Simulation summary

According to DFT (PBEsol), the (100) face of tetragonal ScRuNiSi2 [I-4m2] (slab thickness = 7.7 Å) has a specific surface energy of 2.3 J/m^2.
At the HISS level, rhombohedral HoTlSe2 [R-3m] shows a net spin moment of 1.0 Bohr magnetons per atom.
According to GW (G₀W₀@HSE06), the neutral point defect v_H in monoclinic Na2HOBr [P21/m] (simulation box of 30 atoms) (remark: doubtful) has a calculated widest DOS gap near the Fermi level EF of 5.568 eV.
According to DFT (PBEsol), the (11-20) face of trigonal Sr2LaTe3 [P-3m1] (slab thickness = 9.2 Å) has a D(E) averaged from about 0.2 eV below to about 0.2 eV above EF of 0.370 states/eV per atom.